Computed values

We ran r²SCAN on Ba$_{2}$Ge [Pnma] and found that its bulk modulus is 24 GPa. We ran r²SCAN on CuTiZr [I4mm] and found that its bulk modulus is 122 GPa.